Calculated properties

* Zr_Mo defect in a free-standing 2H-MoTe<sub>2</sub> monolayer: r2SCAN+rVV10 (remark: such values missed their lab check) ε(-/2-) − E<sub>v</sub> 1.09 eV, E<sub>c</sub> − ε(-/2-) 0.08 eV, CTL (-1/-2) w.r.t. vacuum -3.98 eV
* gas-phase electron-impact dissociative ionization e + RuF(CO)<sub>3</sub> → RuF(CO)<sub>2</sub>⁺ + CO + 2e: B2GP-PLYP-D3(BJ)//ωB97X-D3(BJ) (remark: not checked against measurements; a ground state's spin is unsure) thermochemical reaction threshold ΔE(0 K) 10.47 eV
* model SiOCH: methylated a-SiO<sub>2</sub>, 2.8 Si-CH<sub>3</sub> nm⁻², 1.4 OH nm⁻², reaction O-[C3H9Si]* + RuCp2 → O-Ru(C5H5)* + [C3H9Si]C5H5 (RuCp2 = bis(cyclopentadienyl)ruthenium) at a full inhibitor layer of (dimethylamino)trimethylsilane (bound by SiMe3(NMe2) + H* → SiC3H9* + C2H7N; 0.7 per nm²), supercell area of 1.45 nm²: r2SCAN+rVV10 (remark: not checked against measurements; a higher saddle may lie on the way; from a constrained structure, not a true saddle; one patch of a glass that a learned potential made; the slab may have a lower form) TS energy relative to separated reactants 2.94 eV, activation energy from the adsorbed state 3.56 eV
* Si(001)-2×1 with all other surface sites capped by Cl, band of the symmetric As-Cl stretch of Cl bonded to As (one mode per cell) at the reacting site after the step AsCl3(g) → AsCl2* + Cl* (at the two atoms of one dimer (bare Si and bare Si)), simulation cell of 2.4 nm²: rev-vdW-DF2 (remark: not checked against measurements; the product may have lower forms) absolute IR intensity A per cell (E-field perpendicular to the surface) 12 km/mol